We ran r2SCAN meta-GGA on the (10-11) surface of SrRu2O6 [P-31m] (13.5 Å film) and found that its vacuum work function is 5.02 eV.

When Co substituting for Ca in cubic CaSiO3 perovskite [Pm-3m] (1 in 7) is calculated with r2SCAN meta-GGA (remark: doubtful: the cell's symmetry or starting geometry may have kept it from a lower structure), the doped-site bond distance d_avg, averaged over the 12 nearest neighbours is 2.501 angstrom and the ΔV_atom/V_atom is -0.848 %.

We ran DFT (PBEsol) on Ga6P5Sb(010) surface [#8] (thickness t = 5.9 Å) and found that its vacuum work function is 4.84 eV.

We ran HISS on L12 MnPd3(111) surface (thickness t = 11.1 Å) and found that its vacuum work function is 4.68 eV.

When the (110) surface of Ir8Cu [I4/mmm] (11.4 Å film) is calculated with PBEsol+DMFT, the maximum long-time d-shell magnetic moment in the paramagnetic phase is 0.012 Bohr magnetons, the largest instantaneous d-shell magnetic moment is 0.396 Bohr magnetons and the effective mass enhancement is 1.001.

We ran HSE12s on a neutral gold-on-vanadium antisite defect (Au_V) (site 2 of 3) in V5Au [#65] (simulation box of 24 atoms) and found that its DOS within ~0.4 eV of E_F is 0.727 states/eV per atom.

When MoReS2Te2 [#44] is calculated with DFT (PBEsol), the DOS within ~0.4 eV of E_F is 0.421 states/eV per atom.

We ran r2SCAN meta-GGA on a neutral arsenic-site vacancy (VAs) (next to 2 Al and 2 Ga) in GaAlBAs3 [#44] (simulation box of 54 atoms) and found that its avg. 1NN radial relaxation around the defect (+ outward, − inward) is -0.360 angstrom and its largest displacement of a host atom is 0.516 angstrom.

We ran HISS on a two-dimensional (2D) nanosheet of NiCuS4 [#15] (2-layer-thick film) and found that its vacuum work function is 5.85 eV.

When Co2ZrGe2 [#69] is calculated with DFT (PBEsol), the elastic Debye temperature θ_D is 446.2 K.

We ran r2SCAN meta-GGA on MgAgInSe3(010) surface [#8] (thickness t = 8.5 Å) and found that its surface energy σ is 0.38 J m⁻².

We ran DFT (PBEsol) on Ag2GeTe3(110) surface [#36] (thickness t = 13.2 Å) and found that its surface energy σ is 0.24 J m⁻².